Formula, Space group, System, Theory, Remark, Result
BeZn₃Te₄, P6₃mc, -, r2SCAN+rVV10, -, magnetic moment 0.00 μB/atom
PdCd₇Ag₁₆Ge₈S₃₂, P1, -, r2SCANh, -, volume 22.8 Å³/atom
W₄Ti, I4/mmm, -, r2SCAN, -, magnetic moment 0.00 μB/atom
Ni3Pd2Si5, P21/c, -, r2SCAN, -, bulk modulus 168 GPa
SnFe₃, R-3m, interstitial H (Hᵢ), r2SCAN, in a cell of 16 atoms, binding energy of one added H atom 0.06 eV; volume that one added H atom takes up 1.5 Å³
Rh₂Ce₂O₇, Fd-3m, -, r2SCAN, -, volume 12.3 Å³/atom
UTh₂Gd₂O₁₀, C2/m, -, r2SCAN, -, density 9.58 g/cm³; energy above competing phases 22 meV/atom; cohesive energy 7.44 eV/atom
Cu₂₂MnCa₆, Fm-3m, -, r2SCAN, -, formation energy -0.08 eV/atom
VAlN₂, P6₃/mmc, -, r2SCAN, -, shear modulus 266 GPa; Young's modulus 621 GPa
CuCo5Se8, F-43m, -, r2SCAN, -, bulk modulus 96 GPa
CoBaN, Pnma, -, r2SCAN, -, calculated band gap 0.00 eV
Al₂CdSiP₄(1 1 0) surface, I-4, -, r2SCAN+rVV10, may be polar, surface energy 1.09 J/m2
Zn₆K₃N₅, P6₃/mmc, -, r2SCAN+rVV10, -, density 2.96 g/cm³; energy above competing phases 342 meV/atom; cohesive energy 2.48 eV/atom
La₃N₄H₃, P2/m, -, r2SCAN, -, magnetic moment 0.00 μB/atom
HfAl₃Zn₈Mg₂₄Li₃O₄₀, P3, -, r2SCAN, -, magnetic moment 0.00 μB/atom
Pt₅Mg₃B, Pmc2₁, -, r2SCAN, -, bulk modulus 161 GPa